First-principles data

Within HSE06 on r2SCAN geometries, a Zn atom (bonded to 4 O at 1.93 to 2.07 Å) (the lower in coupling of 2 such) in low-density amorphous InGaZnO4 (5.53 g/cm³) (quenched, defect-free, sample ID 7) (remark: such values missed their lab check; a learned potential made the glass) is found to have a C_Q (e²qQ/h) of ⁶⁷Zn of 19.5 MHz.